Calculated properties

[RPBE] C dangling bond back-bonded to three Si atoms near the interface of SiO2 on the polar faces of 4H-SiC (model 2), 0.8 Å into the 4H-SiC from interface 2, the C face, (000-1), of 4H-SiC against SiO2, total charge 0, reaction: C• + H2 → C-H + H (remark: one path at one site in one model; no saddle lies above both ends; the same calculation in HSE06 missed its lab check): energy of the transition state relative to the neutral dangling bond alone and H2 in the gas = 1.35 eV